Simulation summary

At the r2SCAN level, CClLu (C2/m, monoclinic) shows a net magnetization of 0.00 μB/atom. According to r2SCAN+rVV10, lithium hexafluoroarsenate (Fm-3m, cubic) has a net magnetization of 0.00 μB/atom. At the r2SCAN+rVV10 level, K2SiTe4Tl2 (Cc, monoclinic) shows a net magnetization of 0.00 μB/atom. According to HSE06+D3, yellow mercuric iodide (Cmc2_1, orthorhombic) has a net magnetization of 0.00 μB/atom. At the r2SCAN level, InLiS2Zn (R3m, rhombohedral) shows a net magnetization of 0.00 μB/atom. At the r2SCAN+rVV10 level, ZnGa2SiAs4 (P-42m) shows a net magnetization of 0.00 μB/atom. At the PBEsol level, Ba2PdTe4 (Immm, orthorhombic) shows a net magnetization of 0.00 μB/atom. According to r2SCAN, fcc germanium has a net magnetization of 0.00 μB/atom. At the r2SCAN+D4 level, Cl2Ge2Se3 (Imm2, orthorhombic) shows a net magnetization of 0.00 μB/atom. At the r2SCAN level, Ti2RhB2 (Cmmm) shows a net magnetization of 0.00 μB/atom. According to r2SCAN+rVV10, vanadium pentoxide (Cmcm, orthorhombic) has a net magnetization of 0.00 μB/atom. According to r2SCAN, AlB4Ti (P6/mmm, hexagonal) has a net magnetization of 0.00 μB/atom. According to r2SCAN+rVV10, Cl6Tl4Zn (Pmn2_1, orthorhombic) has a net magnetization of 0.00 μB/atom. According to r2SCAN, Cu2LaLiP2 (P-3m1, trigonal) has a net magnetization of 0.00 μB/atom. According to r2SCAN, AsGeTe (P3m1, trigonal) has a net magnetization of 0.00 μB/atom. According to r2SCAN+rVV10, Ba2PdTiO6 (Fm-3m) has a net magnetization of 0.00 μB/atom.